First-principles data

We ran DFT (PBE) on lithium copper molybdenum sulfide (Li₂Cu₂MoS₄) [I4̄2m] and found that its DOS near EF (about ±0.2 eV) is 0.323 states/eV per atom and its spin polarization near the Fermi level is 79.82 %.
When the Li-Al compound LiAl₇ [P6̄m2] is calculated with DFT (PBE), the DOS near EF (about ±0.2 eV) is 0.377 states/eV per atom.
When PbTi2HfO6 [R32] is calculated with PW91, the DOS near EF (about ±0.2 eV) is 0.427 states/eV per atom, the spin polarization near the Fermi level is 57.69 % and the largest atomic spin magnetic moment is 0.699 μ_B.
We ran DFT (PBEsol) on the Ni-Cu-Al compound NiCuAl₄ [Cmmm] (on the lattice of PtCuAl4) and found that its DOS near EF (about ±0.2 eV) is 0.357 states/eV per atom.